Computed values

MgCdZn4O6 (space group P3) / hybrid DFT (HSE06) / calculated minimum direct band gap 2.562 eV